DFT results

crystal; space group; theory; sizes of spin moments (with spin-orbit coupling, Ni) [μB]; sizes of spin moments (with spin-orbit coupling, Pt) [μB]; net spin moment (with spin-orbit coupling) [μB per formula unit]
Ni7Pt; Fm-3m; r²SCAN; 0.84; 0.32; 5.72